First-principles data

Li2LaSi2 [P4/mmm] was studied in AM05, where its density of electronic states g(E) within roughly 0.2 eV on either side of the Fermi level equals 0.540 states/eV per atom.
Within HSE06, ThCu2Sb2 [P-3m1] is found to have a density of electronic states g(E) within roughly 0.2 eV on either side of the Fermi level of 0.081 states/eV per atom.
Within PBEsol+DMFT, MnS$_{4}$SiTl$_{2}$ [I$\bar{4}$2m] (using the Tl$_{2}$MnSiSe$_{4}$ cell parameters) is found to have a largest long-lived d-shell local moment in the paramagnetic state of 4.817 μ_B and a largest instantaneous d-shell magnetic moment of 4.836 μ_B.
Within PET-OMat-S (machine-learned potential), Nb3HfSi2Sn2 [P-6m2] is found to have a volume per atom of 20.0 Å3/atom.